| Formula | Space group | Case | Method | Remark | Result |
|---|---|---|---|---|---|
| F-containing As vacancy near the interface of Al2O3 on an Ga-terminated GaAs(001) surface | - | 1.7 Å into the GaAs from interface 1, its upper cation-terminated (001) face against Al2O3 | HSE06 hybrid DFT | one site in one model; a metastable level; includes a wider rearrangement of the stack; its depth differs with its charge; this method missed its lab check | thermodynamic charge transition level ε(-1/-2) referenced to the GaAs valence band maximum 0.60 eV |
| monoclinic HfO2 | P2_1/c | S_{O}-Vac_{Hf}, charge -1, spin 1/2, on the O site with 3 Hf at a mean 2.08 Å, about C1 symmetry, nucleus: O with 3 Hf at 2.06 to 2.11 Å, 3.11 Å from the atom with the most spin | PBEsol on HSE06 geometries | this charge is never the stable one | isotropic hyperfine interaction with the oxygen-17 nucleus -11.5 MHz; anisotropic ¹⁷O hyperfine coupling constant b (A∥ = a + 2b) -5.34 MHz; eQV_zz/h at the ¹⁷O nucleus 0.62 MHz; Voronoi atomic spin population ρ 0.043 electrons |
| zinc-blende GaAs | - | S_{As}-Vac_{Ga}, charge -1, spin 1/2, about Cs symmetry, nucleus: S with 3 Ga at 2.37 Å, part of the defect, 3.93 Å from the atom with the most spin | r2SCAN on HSE06 geometries | - | ³³S NQCC 19.3 MHz; Voronoi atomic spin population ρ 0.004 electrons |
| a-SiO2 with an areal Si-CH3 density of 4.1 per nm² | - | recoil ejection of Si from the surface, Si atom 5.60 Å below the topmost atom, with 4 Si-O bonds to the surface, 28.22 eV recoil along the outward surface normal, 1.45 nm² cell, 0 K, single trajectory | r2SCAN molecular dynamics | a learned potential made the glass | vertical rise Δz of Si at 3.97 fs 0.54 Å; vertical rise Δz of Si at 8.38 fs 1.07 Å; vertical rise Δz of Si at 12.32 fs 1.51 Å; vertical rise Δz of Si at 17.44 fs 2.02 Å; vertical rise Δz of Si at 23.29 fs 2.54 Å; vertical rise Δz of Si at 30.13 fs 3.06 Å |
| periclase (MgO) | - | F_{O}-F_{O}, charge +1, spin 1/2, about D2h symmetry, nucleus: F with 4 Mg at 2.03 to 2.19 Å, part of the defect, 2.4 Å from the atom with the most spin, mean of 2 alike | HSE06 hybrid DFT | this charge is never the stable one | Voronoi atomic spin population ρ 0.097 electrons; s-projected spin magnetization within the atom's PAW sphere 0.015 electrons; p-projected spin magnetization within the atom's PAW sphere 0.014 electrons |
| near-interface oxygen vacancy in a-La2O3/a-SiO2 | - | interface 1, depth 1.8 Å into a-La2O3, 4 lanthanum neighbors | TASK | one site in one model; shallow levels aren't counted; the defect moves or rebonds away from this site; a lower structure may be missing | stable charge state at the VBM of amorphous La2O3 2 e; stable defect charge for the Fermi level at the bottom of the conduction band of amorphous La2O3 0.00 e |
| (CH3)2NNH2(ads) → N(CH3)2(ads) + NH2(ads) on I-covered Mo(110), initial I coverage 5.3 atoms nm⁻² | - | simulation cell of 1.12 nm² in the surface plane | rev-vdW-DF2 | this method missed its lab check on clean surfaces' barriers; the barrier may be too high, as the path starts above the reactants' lowest state; the layer rearranges into a higher form than its reference, and a lower one may exist; any barrier to entering the layer is left out | ETS relative to the gas-phase reactant -0.19 eV |
| amorphous In-Ga oxide (In:Ga = 2:1) | - | In atom (bonded to 5 O; to 6 O without the defect; 3.40 Å from the defect) at an O vacancy with one H 2.6 Å away (charge -1; as H on metal; the missing O was bonded to 2 In and 1 Ga; the metals nearest to the vacant site are In at 1.4 Å, In at 1.9 Å, Ga at 2.2 Å, In at 3.4 Å and In at 3.4 Å) | HSE06 on r2SCAN geometries | such values missed their lab check, which had only other elements; a learned potential made the glass; metals trap two of the electrons, and in HSE06 such forms are almost never as stable as charge +1 | ¹¹⁵In quadrupolar coupling constant C_Q -273 MHz |
| P21/c monoclinic phase of HfO2 with Er dopants at 6.25% of cation sites and charge-neutralizing O vacancies at 1.56% of sites | - | in-plane lattice fixed to the polar phase's (111) plane at -2% biaxial strain, most stable orientation of this phase, one Hf30Er2O63 special quasirandom structure | DFT (PBEsol) | not checked against measurements; the monoclinic phase is strongly distorted | energy above the polar Pca2_1 film -2.3 meV per formula unit |
| shorted capacitor of tetragonal (P42/nmc) Hf0.5Zr0.5O2 (100) between O-ended RuO2(100) electrodes | - | 8 cation planes thick, ordered alloy, clamped to the polar phase's lattice, pseudocubic indices, fourfold axis in the plane along the polar phase's long axis, rutile RuO2 strained to fit the film, abrupt single-domain model, at the narrower of its two interfaces | r2SCAN+rVV10 | not checked against measurements; an electrode reconstructed; the film reconstructed here | out-of-plane separation Δz between the film's outermost cations and the electrode's terminating plane 1.59 Å; intralayer buckling of the electrode's 1st layer 0.78 Å; total Bader charge in the interface-side half of the electrode slab -1.46 e/nm²; average Bader charge of the film's outermost O atoms -1.12 e; max. height of film O above the film's terminating cation layer 1.56 Å |
| (41-53) twin interface of WC (WC structure) | - | - | r2SCAN + Landauer transport | this method missed its lab check on pure metals' clean boundaries | ASR (area-specific resistance) 6.10 fΩ m²; mean electron reflectance 62.6 %; G/A (Landauer) 0.1026 ×10¹⁵ S/m² |
| bilayer of HfSSe (Se-Hf-S from the bottom) on ZrS2 in AbC BaC stacking | - | stacking order: bottom → top, anions: uppercase, in-plane lattices: strained to match | rev-vdW-DF2 | not checked against measurements | computed band gap Eg 0.39 eV |